Li2 Pt1 Sr1 (Cmcm, no. 63) / DFT-PBEsol / formation energy -0.42 eV/atom
In4C3 (R-3m) / vdW-DF-C09 (remark: doubtful: it includes the strain energy of another functional's geometry) / formation energy 1.00 eV/atom
Sc5AsSe4 (Immm) / DFT-HSE06 / formation energy -1.74 eV/atom
Ge2 Ta2 Ti1 (P4/mbm, no. 127) / WC (remark: doubtful: it includes the strain energy of another functional's geometry) / formation energy -0.48 eV/atom
Ca4Hf3O10 (I4/mmm) / DFT-PBEsol / formation energy -3.27 eV/atom
As3 Na4 P1 Tl4 (P1, no. 1) / DFT (LDA) (remark: doubtful: it includes the strain energy of another functional's geometry) / formation energy -0.14 eV/atom
Hg2Mn6S7Se (P3m1) / DFT-r2SCAN (remark: not the ground state) / formation energy -0.82 eV/atom
Au2 Co1 Sn1 (P4/mmm, no. 123) / DFT-r2SCAN (remark: doubtful: it relaxed to a cell whose proportions differ from the given one's by over 8%) / formation energy 0.21 eV/atom
Ag1 Cu2 (I4/mmm, no. 139) / vdW-DF2 (remark: doubtful: it includes the strain energy of another functional's geometry) / formation energy 0.17 eV/atom
C3 Hf1 Nb2 W1 (R3m, no. 160) / DFT-r2SCAN / formation energy -0.67 eV/atom
Y4SnPTe2 (Imma), C2/m order with 46% unlike pairs / MACE-MPA-0 (machine-learned potential) / formation energy -1.32 eV/atom
AgCuBi2O2Se2 (P-4m2) / DFT-r2SCAN / formation energy -0.71 eV/atom
Cl1 I1 Sn1 (Pnma, no. 62) / DFT (LDA) (remark: doubtful: it includes the strain energy of another functional's geometry) / formation energy -1.02 eV/atom
Ti2Br5I (Amm2) / rVV10 / formation energy -1.46 eV/atom
S1 Sb3 Se1 (Cmcm, no. 63) / DFT (LDA) (remark: doubtful: it includes the strain energy of another functional's geometry) / formation energy 0.06 eV/atom
As6 Cd4 N1 P1 Sn4 (P1, no. 1) / SevenNet-0+D3(BJ) (machine-learned potential) / formation energy 0.00 eV/atom
Li3 O2 (R-3m, no. 166) / DFT (LDA) (remark: doubtful: it includes the strain energy of another functional's geometry) / formation energy -1.34 eV/atom
C5H13Cl3N2Mg (P21, no. 4) / SevenNet-0+D3(BJ) (machine-learned potential) / formation energy -0.54 eV/atom
Co4PtCu (P-6) / vdW-DF2 (remark: doubtful: it includes the strain energy of another functional's geometry) / formation energy 0.15 eV/atom
Cd6 Se1 Te5 (P3m1, no. 156) / DFT-HSE06 / formation energy -0.60 eV/atom
Li4 P2 Zn1 (R-3m, no. 166) / DFT-PBEsol / formation energy -0.55 eV/atom
Ag1 Au1 Br6 Rb8 (Immm, no. 71) / DFT-r2SCAN / formation energy -1.56 eV/atom
Ge2 Pb1 Pt2 (P63/mmc, no. 194) / DFT (LDA) (remark: doubtful: it includes the strain energy of another functional's geometry) / formation energy -0.35 eV/atom
Cu2 Ga1 In1 Pd4 (I4/mmm, no. 139) / PET-OMat-S (machine-learned potential) / formation energy -0.42 eV/atom